{"formula": "amorphous InGaZnO4", "case": "H atom (of a hydroxyl; nearest O at 0.998 and 1.64 Å; its O has Zn at 1.91 Å (which has 3 O), In at 2.11 Å (6 O), Zn at 2.40 Å (5 O)) at interstitial H (charge -1; as a hydroxyl; nearest metals Zn at 2.2 Å, Zn at 2.4 Å, In at 2.8 Å, Ga at 2.9 Å and Zn at 3.1 Å)", "xc": "HSE06 on r²SCAN geometries", "remark": "such values missed their lab check, which had only other elements; a learned potential made the glass; metals trap two of the electrons, and in HSE06 such forms are almost never as stable as charge +1; includes a lasting rearrangement of the glass", "quadrupole coupling C_Q of ²H [MHz]": 0.199, "field-gradient asymmetry η": 0.09}
{"formula": "amorphous oxide with a metal composition of In:Ga:Zn = 1:3:2", "case": "H atom (of a hydroxyl; nearest O at 0.980 and 2.00 Å; its O has Ga at 1.92 Å (which has 5 O), In at 2.18 Å (5 O)) at interstitial H (charge +1; as a hydroxyl; nearest metals Ga at 2.5 Å, In at 2.6 Å, Zn at 2.7 Å, Ga at 2.9 Å and Ga at 3.3 Å)", "xc": "LAK on r²SCAN geometries", "remark": "such values missed their lab check, which had only other elements; a learned potential made the glass", "quadrupole coupling C_Q of ²H [MHz]": 0.249, "field-gradient asymmetry η": 0.07}
{"formula": "amorphous In-Ga-Zn oxide (In:Ga:Zn = 1:1:4)", "case": "H atom (of a hydroxyl; nearest O at 0.991 and 1.81 Å; its O has Zn at 2.04 Å (which has 5 O), Zn at 2.05 Å (4 O), In at 2.14 Å (5 O)) at interstitial H (charge +1; as a hydroxyl; nearest metals In at 2.5 Å, Zn at 2.5 Å, Zn at 2.5 Å, Zn at 2.7 Å and In at 2.8 Å)", "xc": "LAK on r²SCAN geometries", "remark": "such values missed their lab check, which had only other elements; a learned potential made the glass; includes a lasting rearrangement of the glass", "quadrupole coupling C_Q of ²H [MHz]": 0.214, "field-gradient asymmetry η": 0.08}
{"formula": "amorphous oxide with a metal composition of In:Ga:Zn = 2:2:1", "case": "H atom (of a hydroxyl; nearest O at 0.970 and 2.11 Å; its O has Zn at 2.10 Å (which has 5 O), In at 2.23 Å (5 O), Ga at 2.30 Å (4 O)) at interstitial H (charge -1; as a hydroxyl; nearest metals Zn at 2.5 Å, Ga at 2.5 Å, In at 2.7 Å, Ga at 2.8 Å and Ga at 2.8 Å)", "xc": "HSE06 on r²SCAN geometries", "remark": "such values missed their lab check, which had only other elements; a learned potential made the glass; metals trap two of the electrons, and in HSE06 such forms are almost never as stable as charge +1", "quadrupole coupling C_Q of ²H [MHz]": 0.287, "field-gradient asymmetry η": 0.06}
{"formula": "amorphous oxide with a metal composition of In:Ga:Zn = 4:2:3", "case": "H atom (of a hydroxyl; nearest O at 0.970 and 2.37 Å; its O has Zn at 2.02 Å (which has 4 O), In at 2.21 Å (6 O), Zn at 2.26 Å (5 O)) at interstitial H (charge +1; as a hydroxyl; nearest metals Zn at 2.5 Å, Zn at 2.7 Å, Zn at 2.8 Å, In at 2.9 Å and Ga at 3.6 Å)", "xc": "r²SCAN", "remark": "such values missed their lab check, which had only other elements; a learned potential made the glass", "quadrupole coupling C_Q of ²H [MHz]": 0.288, "field-gradient asymmetry η": 0.01}
{"formula": "amorphous oxide with a metal composition of In:Ga:Zn = 3:1:2", "case": "H atom (neighbours In at 1.77 Å (which has 4 O), In at 2.34 Å (5 O), In at 2.35 Å (5 O); nearest O at 2.43 and 2.68 Å) at an O vacancy holding one H (charge +1; as H on metal; the missing O was bonded to 4 In; nearest metals In at 2.0 Å, In at 2.3 Å, In at 2.4 Å, In at 2.4 Å and In at 3.4 Å)", "xc": "LAK on r²SCAN geometries", "remark": "such values missed their lab check, which had only other elements; a learned potential made the glass; the structure isn't a minimum in HSE06; includes a lasting rearrangement of the glass", "quadrupole coupling C_Q of ²H [MHz]": 0.052, "field-gradient asymmetry η": 0.12}
{"formula": "amorphous In-Ga-Zn oxide (In:Ga:Zn = 2:1:2)", "case": "H atom (neighbours Ga at 1.71 Å (which has 4 O), In at 2.12 Å (5 O); nearest O at 2.56 and 2.61 Å) at an O vacancy holding one H (charge +1; as H on metal; the missing O was bonded to 3 In and 1 Ga; nearest metals Ga at 1.9 Å, In at 2.2 Å, In at 2.4 Å, In at 2.5 Å and Ga at 3.4 Å)", "xc": "LAK on r²SCAN geometries", "remark": "such values missed their lab check, which had only other elements; a learned potential made the glass", "quadrupole coupling C_Q of ²H [MHz]": 0.043, "field-gradient asymmetry η": 0.57}
{"formula": "amorphous In-Ga-Zn oxide (In:Ga:Zn = 10:1:1)", "case": "H atom (neighbours In at 1.96 Å (which has 4 O), In at 2.26 Å (5 O), In at 2.35 Å (5 O); nearest O at 2.69 and 2.74 Å) at an O vacancy holding one H (charge +1; as H on metal; the missing O was bonded to 4 In; nearest metals In at 2.2 Å, In at 2.2 Å, In at 2.3 Å, In at 2.3 Å and In at 3.4 Å)", "xc": "LAK on r²SCAN geometries", "remark": "such values missed their lab check, which had only other elements; a learned potential made the glass", "quadrupole coupling C_Q of ²H [MHz]": 0.025, "field-gradient asymmetry η": 0.54}